DFT results

alpha-quartz SiO2 (P3221), C on Si's site next to a vacancy of O, charge +2, C1 symmetry by HSE06 at r2SCAN's lattice (remark: further local modes may be missing) => average distance between the defect C atom and 3 neighboring O atoms 1.275 angstrom